Calculated properties

Compound & Space group & Method & Volume per atom [Å^3/atom] \\
\hline
orthorhombic Ru2BaB2 & Fddd & r2SCAN meta-GGA & 16 \\